Calculated properties

PdMnSr$_{4}$O$_{8}$ in Cmmm, orthorhombic by DFT-r2SCAN (remark: the magnetic order is undecided) => largest local moment 2.47 μB, spontaneous magnetization 0.20 T, Fermi-level spin polarization magnitude 54 %, energy change from FM to the most stable non-FM ordering 1 meV per magnetic atom
TiV2O4 in Fd-3m by r2SCANh => computed VBM–CBM gap 1.80 eV